Relaxed structures from a DFT study of ZrHCpCl2 adsorbed on Al-terminated D023-ZrAl3(110)

They can include metastable forms and reference structures, such as a clean host or a free molecule. Learned potentials proposed many of the starting structures, and made any amorphous part.

A slab (Al66C5Cl2H6Zr19), relaxed in rev-vdW-DF2 with the first 48 atoms held:
98
Lattice="12.1265 0 0 -0.2084 12.1247 0 0 0 27.5" pbc="T T F"
Al 6.063 0 6
Al 0.993 1.01 6
Al 8.05 2.021 6
Al 2.979 3.031 6
Al 10.036 4.042 6
Al 4.966 5.052 6
Al -0.104 6.062 6
Al 6.952 7.073 6
Al 1.882 8.083 6
Al 8.938 9.094 6
Al 3.869 10.104 6
Al 10.925 11.114 6
Al 3.529 0.505 7.417
Zr 10.662 1.439 7.417
Zr 5.437 2.602 7.417
Al 0.444 3.537 7.417
Al 7.502 4.546 7.417
Zr 2.508 5.481 7.417
Zr 9.41 6.644 7.417
Al 4.416 7.579 7.417
Al 11.474 8.588 7.417
Zr 6.481 9.523 7.417
Zr 1.256 10.685 7.417
Al 8.389 11.62 7.417
Al 6.063 0 8.834
Al 0.993 1.01 8.834
Al 8.05 2.021 8.834
Al 2.979 3.031 8.834
Al 10.036 4.042 8.834
Al 4.966 5.052 8.834
Al -0.104 6.062 8.834
Al 6.952 7.073 8.834
Al 1.882 8.083 8.834
Al 8.938 9.094 8.834
Al 3.869 10.104 8.834
Al 10.925 11.114 8.834
Zr 3.451 0.581 10.25
Al 10.584 1.516 10.25
Al 5.515 2.525 10.25
Zr 0.522 3.46 10.25
Zr 7.423 4.623 10.25
Al 2.43 5.558 10.25
Al 9.488 6.567 10.25
Zr 4.495 7.502 10.25
Zr 11.396 8.665 10.25
Al 6.403 9.599 10.25
Al 1.334 10.608 10.25
Zr 8.467 11.543 10.25
Al 8.054 2.019 11.596
Al 10.032 4.03 11.619
Al -0.104 6.055 11.564
Al 1.883 8.087 11.581
Al 3.865 10.103 11.583
Al 5.853 12.121 11.561
Al 1.002 1.026 11.708
Al 2.978 3.033 11.692
Al 4.988 5.069 11.723
Al 6.942 7.049 11.725
Al 8.942 9.087 11.698
Al 10.909 11.099 11.711
Zr 10.641 1.429 13.048
Zr 5.448 2.589 13.047
Zr 2.509 5.507 13.032
Zr 9.435 6.611 13.044
Zr 6.463 9.527 13.044
Zr 1.255 10.691 13.046
Al 0.501 3.478 13.357
Al 7.48 4.578 13.424
Al 4.489 7.515 13.421
Al 11.409 8.654 13.415
Al 8.458 11.523 13.416
Al 3.425 0.589 13.45
Al -0.074 6.088 14.198
Al 1.887 8.102 14.231
Al 3.849 10.111 14.233
Al 5.822 12.114 14.19
Al 8.022 1.998 14.252
Al 10.089 4.039 14.388
Al 2.982 3.074 14.477
Al 4.993 5.062 14.546
Al 6.954 7.042 14.547
Al 8.926 9.043 14.486
Al 0.952 1.024 14.64
Al 10.957 11.085 14.579
H 10.783 11.511 16.221
Zr 10.236 1.205 16.267
H 7.569 11.349 16.48
Cl 10.492 3.831 16.669
Cl 0.646 1.324 16.958
H 7.125 1.815 16.986
C 8.094 12.028 17.151
C 7.976 1.274 17.394
H 9.663 10.707 18.044
C 9.197 11.686 17.975
C 8.89 1.767 18.36
C 9.784 0.721 18.704
H 8.916 2.78 18.75
H 10.613 0.793 19.404

A slab (Al66C5Cl2H6Zr19), relaxed in rev-vdW-DF2 with the first 48 atoms held:
98
Lattice="12.1265 0 0 -0.2084 12.1247 0 0 0 27.5" pbc="T T F"
Al 6.063 0 6
Al 0.993 1.01 6
Al 8.05 2.021 6
Al 2.979 3.031 6
Al 10.036 4.042 6
Al 4.966 5.052 6
Al -0.104 6.062 6
Al 6.952 7.073 6
Al 1.882 8.083 6
Al 8.938 9.094 6
Al 3.869 10.104 6
Al 10.925 11.114 6
Al 3.529 0.505 7.417
Zr 10.662 1.439 7.417
Zr 5.437 2.602 7.417
Al 0.444 3.537 7.417
Al 7.502 4.546 7.417
Zr 2.508 5.481 7.417
Zr 9.41 6.644 7.417
Al 4.416 7.579 7.417
Al 11.474 8.588 7.417
Zr 6.481 9.523 7.417
Zr 1.256 10.685 7.417
Al 8.389 11.62 7.417
Al 6.063 0 8.834
Al 0.993 1.01 8.834
Al 8.05 2.021 8.834
Al 2.979 3.031 8.834
Al 10.036 4.042 8.834
Al 4.966 5.052 8.834
Al -0.104 6.062 8.834
Al 6.952 7.073 8.834
Al 1.882 8.083 8.834
Al 8.938 9.094 8.834
Al 3.869 10.104 8.834
Al 10.925 11.114 8.834
Zr 3.451 0.581 10.25
Al 10.584 1.516 10.25
Al 5.515 2.525 10.25
Zr 0.522 3.46 10.25
Zr 7.423 4.623 10.25
Al 2.43 5.558 10.25
Al 9.488 6.567 10.25
Zr 4.495 7.502 10.25
Zr 11.396 8.665 10.25
Al 6.403 9.599 10.25
Al 1.334 10.608 10.25
Zr 8.467 11.543 10.25
Al 8.041 2.012 11.61
Al 10.027 4.041 11.624
Al -0.102 6.07 11.558
Al 1.887 8.087 11.582
Al 3.873 10.105 11.583
Al 5.852 12.12 11.559
Al 1.003 1.028 11.722
Al 2.969 3.011 11.714
Al 4.968 5.052 11.698
Al 6.954 7.065 11.695
Al 8.956 9.109 11.708
Al 10.918 11.106 11.717
Zr 10.653 1.446 13.042
Zr 5.452 2.579 13.047
Zr 2.504 5.479 13.045
Zr 9.442 6.651 13.013
Zr 1.279 10.677 13.042
Zr 6.494 9.5 13.063
Al 7.445 4.627 13.265
Al 3.468 0.564 13.418
Al 0.473 3.489 13.416
Al 11.432 8.659 13.392
Al 8.457 11.556 13.408
Al 4.542 7.458 13.462
Al -0.085 6.092 14.192
Al 1.91 8.082 14.227
Al 3.88 10.079 14.232
Al 5.859 12.084 14.181
Al 8.056 2.019 14.264
Al 10.029 4.039 14.393
Al 0.993 1.021 14.533
Al 2.923 3.017 14.517
Al 8.995 9.108 14.513
Al 10.928 11.113 14.53
Al 4.873 4.963 14.57
Al 7.051 7.11 14.671
Zr 7.128 4.155 16.216
H 5.375 5.012 16.187
H 5.123 1.704 16.552
Cl 9.783 4.478 16.646
Cl 7.219 6.719 16.949
H 7.723 1.063 17.005
C 5.818 2.251 17.182
C 7.196 1.933 17.39
C 5.508 3.391 17.965
H 4.535 3.869 18.037
C 7.717 2.875 18.317
H 8.739 2.906 18.68
C 6.688 3.787 18.656
H 6.782 4.642 19.32

A slab (Al66C5Cl2H6Zr19), relaxed in rev-vdW-DF2 with the first 48 atoms held:
98
Lattice="12.1265 0 0 -0.2084 12.1247 0 0 0 27.5" pbc="T T F"
Al 6.063 0 6
Al 0.993 1.01 6
Al 8.05 2.021 6
Al 2.979 3.031 6
Al 10.036 4.042 6
Al 4.966 5.052 6
Al -0.104 6.062 6
Al 6.952 7.073 6
Al 1.882 8.083 6
Al 8.938 9.094 6
Al 3.869 10.104 6
Al 10.925 11.114 6
Al 3.529 0.505 7.417
Zr 10.662 1.439 7.417
Zr 5.437 2.602 7.417
Al 0.444 3.537 7.417
Al 7.502 4.546 7.417
Zr 2.508 5.481 7.417
Zr 9.41 6.644 7.417
Al 4.416 7.579 7.417
Al 11.474 8.588 7.417
Zr 6.481 9.523 7.417
Zr 1.256 10.685 7.417
Al 8.389 11.62 7.417
Al 6.063 0 8.834
Al 0.993 1.01 8.834
Al 8.05 2.021 8.834
Al 2.979 3.031 8.834
Al 10.036 4.042 8.834
Al 4.966 5.052 8.834
Al -0.104 6.062 8.834
Al 6.952 7.073 8.834
Al 1.882 8.083 8.834
Al 8.938 9.094 8.834
Al 3.869 10.104 8.834
Al 10.925 11.114 8.834
Zr 3.451 0.581 10.25
Al 10.584 1.516 10.25
Al 5.515 2.525 10.25
Zr 0.522 3.46 10.25
Zr 7.423 4.623 10.25
Al 2.43 5.558 10.25
Al 9.488 6.567 10.25
Zr 4.495 7.502 10.25
Zr 11.396 8.665 10.25
Al 6.403 9.599 10.25
Al 1.334 10.608 10.25
Zr 8.467 11.543 10.25
Al 8.04 2.023 11.568
Al 10.04 4.043 11.599
Al 12.018 6.06 11.61
Al 1.884 8.085 11.568
Al 3.87 10.105 11.581
Al 5.851 12.122 11.585
Al 1.009 1.034 11.718
Al 2.958 3.021 11.722
Al 4.961 5.057 11.697
Al 6.935 7.054 11.723
Al 8.953 9.097 11.708
Al 10.926 11.114 11.682
Zr 10.641 1.444 13.035
Zr 5.434 2.592 13.046
Zr 2.482 5.507 13.039
Zr 9.419 6.602 13.048
Zr 1.275 10.689 13.032
Zr 6.48 9.524 13.051
Al 3.455 0.583 13.428
Al 0.462 3.529 13.39
Al 7.433 4.581 13.401
Al 4.473 7.526 13.396
Al 11.402 8.652 13.358
Al 8.473 11.512 13.453
Al 8.031 1.966 14.209
Al 1.896 8.112 14.207
Al 3.875 10.114 14.233
Al 5.854 12.113 14.236
Al 10.018 3.965 14.313
Al -0.09 6.133 14.392
Al 0.992 1.055 14.542
Al 2.937 3.044 14.544
Al 4.934 5.063 14.48
Al 6.935 7.087 14.528
Al 10.975 11.139 14.461
Al 8.917 9.033 14.63
H 10.117 4.305 15.987
Zr 9.342 6.076 16.242
H 6.935 4.042 16.491
Cl 11.883 6.216 16.767
Cl 9.55 8.721 16.825
C 7.507 4.671 17.173
H 6.294 6.566 17.263
C 7.186 6.012 17.549
H 9.163 3.316 17.824
C 8.678 4.287 17.876
C 8.17 6.447 18.474
C 9.1 5.393 18.662
H 8.214 7.426 18.941
H 9.985 5.428 19.293

A slab (Al66C5Cl2H6Zr19), relaxed in rev-vdW-DF2 with the first 48 atoms held:
98
Lattice="12.1265 0 0 -0.2084 12.1247 0 0 0 27.5" pbc="T T F"
Al 6.063 0 6
Al 0.993 1.01 6
Al 8.05 2.021 6
Al 2.979 3.031 6
Al 10.036 4.042 6
Al 4.966 5.052 6
Al -0.104 6.062 6
Al 6.952 7.073 6
Al 1.882 8.083 6
Al 8.938 9.094 6
Al 3.869 10.104 6
Al 10.925 11.114 6
Al 3.529 0.505 7.417
Zr 10.662 1.439 7.417
Zr 5.437 2.602 7.417
Al 0.444 3.537 7.417
Al 7.502 4.546 7.417
Zr 2.508 5.481 7.417
Zr 9.41 6.644 7.417
Al 4.416 7.579 7.417
Al 11.474 8.588 7.417
Zr 6.481 9.523 7.417
Zr 1.256 10.685 7.417
Al 8.389 11.62 7.417
Al 6.063 0 8.834
Al 0.993 1.01 8.834
Al 8.05 2.021 8.834
Al 2.979 3.031 8.834
Al 10.036 4.042 8.834
Al 4.966 5.052 8.834
Al -0.104 6.062 8.834
Al 6.952 7.073 8.834
Al 1.882 8.083 8.834
Al 8.938 9.094 8.834
Al 3.869 10.104 8.834
Al 10.925 11.114 8.834
Zr 3.451 0.581 10.25
Al 10.584 1.516 10.25
Al 5.515 2.525 10.25
Zr 0.522 3.46 10.25
Zr 7.423 4.623 10.25
Al 2.43 5.558 10.25
Al 9.488 6.567 10.25
Zr 4.495 7.502 10.25
Zr 11.396 8.665 10.25
Al 6.403 9.599 10.25
Al 1.334 10.608 10.25
Zr 8.467 11.543 10.25
Al 8.046 2.002 11.561
Al 10.031 4.035 11.608
Al -0.091 6.077 11.601
Al 1.882 8.081 11.561
Al 3.866 10.1 11.588
Al 5.846 12.117 11.587
Al 0.998 1.035 11.727
Al 2.966 3.039 11.701
Al 4.957 5.079 11.725
Al 6.939 7.052 11.722
Al 8.947 9.104 11.714
Al 10.906 11.107 11.71
Zr 10.627 1.431 13.041
Zr 5.425 2.609 13.048
Zr 9.425 6.63 13.028
Zr 6.465 9.529 13.048
Zr 1.247 10.704 13.049
Al 0.348 3.57 13.171
Zr 2.481 5.467 13.188
Al 3.453 0.547 13.355
Al 7.483 4.591 13.373
Al 11.407 8.667 13.364
Al 8.45 11.536 13.417
Al 4.496 7.504 13.452
Al 8.014 1.992 14.2
Al 1.893 8.145 14.198
Al 3.866 10.121 14.244
Al 5.843 12.122 14.24
Al 11.961 6.188 14.348
Al 9.986 4.052 14.392
Al 3.038 2.946 14.505
Al 5.091 5.038 14.536
Al 6.981 7.06 14.538
Al 8.954 9.078 14.537
Al 10.919 11.094 14.545
Al 0.942 1.079 14.575
H 2.208 5.045 15.223
Zr 0.889 3.781 16.095
Cl 10.393 3.499 16.619
Cl -0.001 6.276 16.634
H 3.814 2.456 16.82
C 2.879 2.846 17.227
H 1.658 0.971 17.504
H 3.358 5.01 17.61
C 1.773 2.04 17.667
C 2.686 4.166 17.747
C 0.926 2.861 18.45
C 1.483 4.164 18.499
H -0.013 2.554 18.904
H 1.045 5.022 19.001

A slab (Al66C5Cl2H6Zr19), relaxed in rev-vdW-DF2 with the first 48 atoms held:
98
Lattice="12.1265 0 0 -0.2084 12.1247 0 0 0 27.5" pbc="T T F"
Al 6.063 0 6
Al 0.993 1.01 6
Al 8.05 2.021 6
Al 2.979 3.031 6
Al 10.036 4.042 6
Al 4.966 5.052 6
Al -0.104 6.062 6
Al 6.952 7.073 6
Al 1.882 8.083 6
Al 8.938 9.094 6
Al 3.869 10.104 6
Al 10.925 11.114 6
Al 3.529 0.505 7.417
Zr 10.662 1.439 7.417
Zr 5.437 2.602 7.417
Al 0.444 3.537 7.417
Al 7.502 4.546 7.417
Zr 2.508 5.481 7.417
Zr 9.41 6.644 7.417
Al 4.416 7.579 7.417
Al 11.474 8.588 7.417
Zr 6.481 9.523 7.417
Zr 1.256 10.685 7.417
Al 8.389 11.62 7.417
Al 6.063 0 8.834
Al 0.993 1.01 8.834
Al 8.05 2.021 8.834
Al 2.979 3.031 8.834
Al 10.036 4.042 8.834
Al 4.966 5.052 8.834
Al -0.104 6.062 8.834
Al 6.952 7.073 8.834
Al 1.882 8.083 8.834
Al 8.938 9.094 8.834
Al 3.869 10.104 8.834
Al 10.925 11.114 8.834
Zr 3.451 0.581 10.25
Al 10.584 1.516 10.25
Al 5.515 2.525 10.25
Zr 0.522 3.46 10.25
Zr 7.423 4.623 10.25
Al 2.43 5.558 10.25
Al 9.488 6.567 10.25
Zr 4.495 7.502 10.25
Zr 11.396 8.665 10.25
Al 6.403 9.599 10.25
Al 1.334 10.608 10.25
Zr 8.467 11.543 10.25
Al 6.075 0.003 11.566
Al 8.053 2.023 11.583
Al 10.031 4.046 11.585
Al 12.015 6.056 11.568
Al 1.874 8.072 11.6
Al 3.879 10.095 11.616
Al 1.012 1.018 11.718
Al 2.966 3.026 11.701
Al 4.971 5.07 11.731
Al 6.932 7.066 11.706
Al 8.949 9.106 11.705
Al 10.921 11.104 11.714
Zr 10.654 1.459 13.039
Zr 5.435 2.606 13.047
Zr 2.478 5.487 13.043
Zr 6.492 9.543 13.02
Zr 1.277 10.669 13.036
Zr 9.367 6.655 13.075
Al 4.419 7.588 13.248
Al 3.481 0.543 13.403
Al 0.505 3.468 13.422
Al 11.408 8.65 13.407
Al 8.464 11.573 13.397
Al 7.393 4.644 13.451
Al 6.092 0.01 14.203
Al 8.048 2.037 14.232
Al 10.009 4.047 14.236
Al 11.972 6.046 14.197
Al 1.829 8.063 14.307
Al 3.884 10.158 14.403
Al 1.004 0.997 14.528
Al 2.979 2.98 14.498
Al 8.957 9.138 14.51
Al 10.934 11.114 14.522
Al 4.91 5.027 14.568
Al 6.906 7.113 14.672
H 2.239 8.04 15.959
Zr 3.988 7.217 16.24
H 1.854 4.888 16.635
Cl 4.058 9.852 16.705
Cl 6.584 7.577 16.897
H 4.38 4.184 17.333
C 2.528 5.461 17.267
C 3.869 5.105 17.604
C 2.217 6.68 17.922
H 1.265 7.202 17.881
C 4.37 6.106 18.478
C 3.365 7.089 18.657
H 5.364 6.126 18.913
H 3.454 7.996 19.25
